Calculated properties

Within r2SCAN, AlIn3P3As [P3m1] is found to have a calculated band gap of 1.07 eV.